DFT results

r²SCAN gives Sr₄Zn₃Al (001) [Pmm2] (outermost layer Sr, subsurface Zn, Zn, Sr and Sr) a vacuum work function of 2.18 eV.
r²SCAN gives the (110) surface of Cr3SnN [P-4m2] (ending in half a plane of Cr over CrSnN) a vacuum work function of 4.06 eV.
r²SCAN gives MnCu₄Sn (100) [F4̄3m] (outermost layer half a layer of Mn, subsurface 2 Cu) a vacuum work function of 4.01 eV.
r²SCAN gives Y₂Rh₃Ge₅ (110) [Ibam] (outermost layer Ge, subsurface 2 Rh) a vacuum work function of 4.54 eV.
r²SCAN gives CaAu₄Al₈Si (103) [P4mm] (outermost layer half a layer of Al, subsurface Al and Au) a vacuum work function of 4.06 eV.
r²SCAN predicts that Mg₇Zr (101) [I4/mmm] (outermost layer Mg, subsurface Mg, Mg and Zr) has a vacuum work function of 3.67 eV.
r²SCAN gives the (130) surface of LaSi2P6 [Cmc21] (ending in P over P and 3 P) a vacuum work function of 4.71 eV.
r²SCAN gives the (031) surface of Y3Si5 [Fdd2] (ending in 2 Si over 3 Y) a vacuum work function of 3.75 eV.
r²SCAN predicts that CsHg (010) [P1̄] (outermost layer Cs, subsurface Hg) has a vacuum work function of 1.91 eV.
r²SCAN predicts that hexagonal Laves phase HfFe₂ (101̄0) (outermost layer Hf₂Fe, subsurface 2 Fe) has a vacuum work function of 3.93 eV.
r²SCAN predicts that Sc₄As₃Se (010) [Cmmm] (outermost layer Sc₂As₂, subsurface Sc₂AsSe) has a vacuum work function of 3.77 eV.
r²SCAN gives YCoC₂ (111) [Amm2] (outermost layer Co, subsurface Y) a vacuum work function of 3.22 eV.